{"formula": "diamond-cubic Ge", "sg": "Fd-3m", "case": "complex of a substitutional phosphorus atom and interstitial oxygen, defect charge +1, Cs point symmetry, lattice constants taken from experiment", "xc": "HSE06", "length of the O–P bond at the defect center in a supercell of 64 lattice sites with single-k-point sampling [angstrom]": 1.563}
{"formula": "zinc-blende SiGe", "case": "iridium substituting for silicon, an ordered alloy, charge -1, atom: Ge with 3 Si at 2.37 Å and 1 Ir at 2.38 Å, 2.4 Å from the defect", "xc": "PBEsol ΔSCF on r2SCAN geometries", "remark": "such values missed their lab check; metastable, as the same atoms form a lower defect; the ground state's spin is unsure; one k-point can split like atoms by about 0.3 eV", "Ge 2p BE shift vs. pristine crystal [eV]": -0.85}
{"formula": "ZB GaAs", "case": "complex of silicon substituting for arsenic and a gallium vacancy defect, charge -1, spin 1/2, about Cs symmetry, nucleus: Ga with 4 As at 2.45 to 2.48 Å, 6.04 Å from the atom with the most spin, mean of 2 alike", "xc": "PBEsol on HSE06 geometries", "remark": "this charge is never the stable one; not a gapped ground state in this method; the isotropic part lacks core polarization", "gallium-69 contact hyperfine constant [MHz]": 40.2, "⁶⁹Ga anisotropic hyperfine parameter b (A∥ = a + 2b) [MHz]": 2.66}
{"formula": "Ru(10-10) with 1.1×10¹⁴ cm⁻² Cl adsorbed on the terrace", "case": "etch step *RuCl2 + *Cl → RuCl3(g) (the Ru is an adatom, and takes Cl from the terrace), 0.92 nm² surface cell", "xc": "r2SCAN+rVV10", "remark": "its electronic state is in doubt; r2SCAN+rVV10's magnetism here may be an artefact", "Bader atomic charge of the reacting chlorine atom in the transition-state structure [e]": -0.51}